DFT results

We ran HSE06 on Sc4SnGe2 (I-42d) and found that its calculated band gap in the presence of spin-orbit coupling is 0.00 eV.